{"formula": "rhombohedral Ba2CoB6O12", "sg": "R-3", "xc": "r2SCAN+U", "remark": "without LO-TO splitting", "top zone-centre optical mode [cm⁻¹]": 1542}
{"formula": "triclinic Sr3LaMn2W2O12", "sg": "P1", "xc": "r2SCAN+U", "remark": "without LO-TO splitting", "top zone-centre optical mode [cm⁻¹]": 797}
{"formula": "monoclinic barium yttrium copper sulfide Ba2YCu5S6", "sg": "C2/m", "xc": "r2SCAN meta-GGA", "remark": "without LO-TO splitting", "top zone-centre optical mode [cm⁻¹]": 380}
{"formula": "monoclinic neodymium magnesium tin oxide Nd2MgSnO6", "sg": "P2_1/c", "xc": "r2SCAN meta-GGA", "remark": "without LO-TO splitting", "top zone-centre optical mode [cm⁻¹]": 652}
{"formula": "rhombohedral AgHf2(PO4)3", "sg": "R-3c", "xc": "r2SCAN meta-GGA", "remark": "without LO-TO splitting", "top zone-centre optical mode [cm⁻¹]": 1219}
{"formula": "NaSmTiO4", "sg": "P4/nmm", "xc": "r2SCAN meta-GGA", "remark": "without LO-TO splitting", "top zone-centre optical mode [cm⁻¹]": 901}
{"formula": "Sc5SeS4", "sg": "R-3m", "xc": "r2SCAN meta-GGA", "remark": "without LO-TO splitting", "top zone-centre optical mode [cm⁻¹]": 330}
{"formula": "rhombohedral cesium dysprosium sulfide CsDyS2", "sg": "R-3m", "xc": "r2SCAN+rVV10", "remark": "without LO-TO splitting", "top zone-centre optical mode [cm⁻¹]": 280}